Simulation summary

According to r²SCAN+rVV10 with HSE06 band edges, P-62m TaN(10-11) on Pna21 MgGeN2(010) (remark: this method failed a lab check: a barrier's change between two metals on one substrate) has an electron barrier height of 1.90 eV and a hole barrier height of 2.26 eV. According to r²SCAN+rVV10, Au(111) (Fm3̄m) on MoP₂(021) (Cmc2₁) has a W_sep of 2.10 J m⁻², a minimum distance across the interface d_min of 2.31 Å and a contact potential difference Φ(Au) − Φ(MoP₂) of 0.497 eV. At the r²SCAN+rVV10 with HSE06 band edges level, Al₂O₃(100) (C2/m) grown on CaAl₄O₇(100) (C2/c) shows a valence band offset ΔEv (positive if lower in CaAl₄O₇) of 0.0485 eV and a conduction band offset ΔEc (positive if lower in CaAl₄O₇) of 0.807 eV. At the r²SCAN+rVV10 level, the zircon-structured ZrSiO₄(101)–TiN(001) interface (remark: this method failed a lab check: a work of adhesion's change between two substrates) shows a W_sep of 1.24 J m⁻², a work of adhesion (lesser of the work of separation and twice the metal surface energy) of 1.24 J m⁻² and an angle of contact of 108 degrees. According to r²SCAN+rVV10 with HSE06 band edges, CdSe(112̄0) (P6₃mc) grown on Te(101̄0) (P3₁21) has a valence band offset ΔEv (positive if lower in Te) of -1.28 eV and a conduction band offset ΔEc (positive if lower in Te) of -0.238 eV. At the r²SCAN with HSE06 band edges level, MnRu on amorphous ZrO2 (remark: a learned potential made the glass; doubtful) shows a hole barrier height of 3.50 eV. According to DFT-r2SCAN, NiSi on AlSb(110) has an interfacial energy γ of 0.926 J m⁻². At the r²SCAN+rVV10 level, the Ti-ended 312 MAX-structured Ti₃AlC₂(0001)–Mo(110) interface shows a W_sep of 4.87 J m⁻², a work of adhesion (lesser of the work of separation and twice the metal surface energy) of 4.87 J m⁻², an angle of contact of 63.6 degrees and an equilibrium interfacial distance d0 of 2.46 Å. According to r²SCAN+rVV10, Tl(0001) on Li2O(111) (antifluorite structure) has an equilibrium interfacial distance d0 of 2.82 Å. According to r²SCAN+rVV10 with HSE06 band edges, AgI(110) (F4̄3m) grown on MgSe₂(110) (Pa3̄), lattice match 2 has a valence band offset ΔEv (positive if lower in MgSe₂) of 0.263 eV and a conduction band offset ΔEc (positive if lower in MgSe₂) of -0.126 eV. According to r²SCAN+rVV10 with HSE06 band edges, a Zr₃Te(110) (I4̄) contact on Rb₂O(110) (Fm3̄m) (remark: this method failed a lab check: a barrier's change between two metals on one substrate) has an electron barrier height of 0.238 eV and a hole barrier height of 2.51 eV. At the r²SCAN+rVV10 level, P42/nmc ZrO2(100) on F-43m ZnS(100) shows a W_sep of 1.09 J m⁻², a minimum distance across the interface d_min of 1.94 Å and an interface dipole potential of -1.18 eV. According to r²SCAN+rVV10, F-43m CuBr(110) on Pnma ScAlO3(100) has a W_sep of 0.751 J m⁻², a minimum distance across the interface d_min of 1.87 Å and an interface dipole potential of 1.23 eV. At the r²SCAN+rVV10 with HSE06 band edges level, a SrSn(111) (Cmcm) contact on NaF(100) (Fm3̄m) (remark: this method failed a lab check: a barrier's change between two metals on one substrate) shows an electron barrier height of 2.50 eV and a hole barrier height of 6.34 eV. At the r²SCAN+rVV10 with HSE06 band edges level, WS₂(0001) (P6₃/mmc) grown on BaBiO₃(201̄) (C2/m) shows a valence band offset ΔEv (positive if lower in BaBiO₃) of -0.764 eV and a conduction band offset ΔEc (positive if lower in BaBiO₃) of 0.152 eV. According to r²SCAN+rVV10, Si(110) (Fd3̄m) on La₂Hf₂O₇(110) (Fd3̄m) has a W_sep of 1.34 J m⁻², a minimum distance across the interface d_min of 1.72 Å and an interface dipole potential of 2.06 eV. At the DFT-r2SCAN level, MnP-type nickel monosilicide [Pnma] shows an energy liberated by reaction with solid Al of 0.70 eV per Al atom and a first-step mass gain due to Al uptake of 15.5 %. At the r²SCAN+rVV10 level, ZrO₂(210) (Pca2₁) on Zn₂PN₃(100) (Cmc2₁) shows a W_sep of 1.90 J m⁻², a minimum distance across the interface d_min of 1.94 Å and an interface dipole potential of -0.386 eV. According to r²SCAN+rVV10 with HSE06 band edges, RbSmO₂(101̄4) (R3̄m) grown on GaN(110) (F4̄3m) (remark: 4f levels left out) has a valence band offset ΔEv (positive if lower in GaN) of -0.417 eV and a conduction band offset ΔEc (positive if lower in GaN) of 1.46 eV. According to r²SCAN+rVV10, PtTeS/PdS₂ bilayer has an E_bind of 16.9 meV Å⁻², an interlayer distance d of 3.07 Å and an interface dipole energy of 0.309 eV. According to r²SCAN+rVV10 with HSE06 band edges, HfS₂/MoSe₂ bilayer has a conduction band offset ΔEc (positive if lower in MoSe₂) of -1.02 eV. At the r²SCAN+rVV10 level, YGe₃(001) (Cmcm) on K₃Sb(0001) (P6₃/mmc) shows a minimum distance across the interface d_min of 2.81 Å and an interface dipole potential of 2.31 eV. At the r²SCAN+rVV10 with HSE06 band edges level, a PtSe₂(0001) (P3̄m1) contact on Li₂Se(111) (Fm3̄m) (remark: this method failed a lab check: a barrier's change between two metals on one substrate) shows an electron barrier height of 3.19 eV and a hole barrier height of 0.487 eV. According to r²SCAN+rVV10, CoPt(100) (P4/mmm) on ZnS(110) (F4̄3m) (remark: this method failed a lab check: work of separation) has a W_sep of 1.51 J m⁻². At the r²SCAN+rVV10 level, Fm-3m SrF2(110) on Fm-3m Mg2Sn(110), fit 2 shows a W_sep of 0.760 J m⁻², a minimum distance across the interface d_min of 1.90 Å and an interface dipole potential of -2.38 eV. According to r²SCAN+rVV10, TaRuSb(100) (F4̄3m) on ZnGa₂Te₄(100) (I4̄) has a W_sep of 1.37 J m⁻², a minimum distance across the interface d_min of 2.58 Å and an interface dipole potential of -1.41 eV. According to r²SCAN+rVV10 with HSE06 band edges, CsF(100) (Fm3̄m) grown on LaOS(201) (Cmce) has a valence band offset ΔEv (positive if lower in LaOS) of -3.30 eV and a conduction band offset ΔEc (positive if lower in LaOS) of 1.54 eV. According to DFT-r2SCAN, NH₄NaLi₂Lu₃Be₂F₁₇ [R3] has a computed electronic band gap of 7.08 eV. According to r²SCAN+rVV10, PdCoO₂(0001) (R3̄m) on Cd(0001) (P6₃/mmc), lattice match 2 has a W_sep of 3.29 J m⁻², a minimum distance across the interface d_min of 2.57 Å and a contact potential difference Φ(PdCoO₂) − Φ(Cd) of 0.612 eV. At the a dielectric-dependent hybrid with spin–orbit coupling level, the interface of SrₓPb₁₋ₓGeO₃ (x = 0.5) with CaSnO₃, (001) orientation, at the in-plane lattice constant of NdGaO₃ (remark: this method failed a lab check: barrier for electrons) shows a conduction band offset ΔEc (positive if lower in Sr₀.₅Pb₀.₅GeO₃) of 2.71 eV. At the r²SCAN+rVV10 level, R-3 CaPdF6(01-12) on P63/mmc WSe2(0001) shows a W_sep of 0.339 J m⁻², a minimum distance across the interface d_min of 2.85 Å and an interface dipole potential of 1.55 eV. According to r²SCAN+rVV10, VH₂(111) (Fm3̄m) on AlSb(111)B (F4̄3m) (remark: this method failed a lab check: work of separation) has a W_sep of 0.950 J m⁻².